Calculated properties

Compound	Space group	Functional	Calculated energy band gap [eV]
Sn3ZnO4	Fmm2	r2SCAN+D3(BJ)-ATM	1.5
InGaBi2	P3m1	WC	0.0
CuPt-ordered AlGaAs2	R3m	DFT (PBE)	0.7
B2CSe	P3m1	HSE06@PBE	1.4